Calculated properties

| crystal | symmetry | theory | remark | net moment [μB/atom] |
|---|---|---|---|---|
| Ce2Ho3O16Pa3 | Im-3m, No. 229 | HSE06 | 4f moments left out | 0.0 |